| Compound | Symmetry | System | experiment | Theory | Remark | Surface energy [J/m2] |
|---|---|---|---|---|---|---|
| chalcopyrite CdGeAs2 | I-42d | (1 1 0) surface, film thickness 8.4 Å | - | revTPSS | doubtful: it includes the strain energy of another functional's geometry | 0.5 |
| Mg2SnO4 | Pbam | (100) surface, 7.8 Å film | - | revTPSS | doubtful: it includes the strain energy of another functional's geometry | 1.6 |
| pyrite-type PdSb2 | - | (0 0 1) surface, film thickness 6.6 Å | - | GGA-PBE | - | 0.6 |
| WZ GaAs | - | (11-20) surface, film thickness 6.0 Å | GaAs (F-43m): surface energy = 0.76 J/m² (single crystal, (110) face, double cantilever beam) | GGA-PBEsol | - | 0.6 |
| NaSbTe2 | P3m1 | (11-20) surface, 10.4 Å film | - | r2SCAN meta-GGA | doubtful: it includes the strain energy of another functional's geometry | 0.1 |
| TiPtSi2 | Pmn21 | (100) surface, 4.0 Å film | - | r2SCAN meta-GGA | - | 1.2 |
| orthorhombic InS | - | (0 0 1) surface, film thickness 3.9 Å | - | PBE+D4 | doubtful: it includes the strain energy of another functional's geometry | 0.3 |
| orthorhombic RhCo | Amm2 | (0 1 0) surface, film thickness 7.4 Å | - | MACE-MPA-0 (machine-learned potential) | - | 2.3 |
| tetragonal Mg3ZnO4 | P4/mmm | (1 1 0) surface, film thickness 4.2 Å | - | PBE+D3(BJ) | doubtful: it includes the strain energy of another functional's geometry | 1.2 |
| MnTe2 | Pa-3 | (001) surface, 12.6 Å film | - | PET-OMat-S (machine-learned potential) | - | 0.5 |
| orthorhombic Hf2Zr3N5 | Immm | (0 1 0) surface, film thickness 9.1 Å | - | GGA-PBE | doubtful: it includes the strain energy of another functional's geometry | 1.5 |
| CrF2 | P21/c | (010) surface, 11.6 Å film | - | GGA-PBE | doubtful: it includes the strain energy of another functional's geometry | 0.8 |
| w-BN | P6_3mc | (11-20) surface, film thickness 3.8 Å | - | GGA-PBE | - | 2.4 |
| orthorhombic PtSn4 | Ccce | (0 0 1) surface, film thickness 9.6 Å | - | SevenNet-0 (machine-learned potential) | - | 0.3 |
| CsCl-type HfOs | - | (1 1 0) surface, film thickness 4.6 Å | - | MACE-MPA-0 (machine-learned potential) | - | 2.4 |
| InBNAs | R3m | (11-20) surface, 3.5 Å film | - | PET-MAD-S 1.6 (machine-learned potential) | - | 0.6 |